compound	space group	functional	density of states at the Fermi level [per eV per atom]
AlCuMg	Imma, orthorhombic	r2SCAN meta-GGA	0.20
PbHgSr	P63mc, hexagonal	r2SCAN meta-GGA	0.12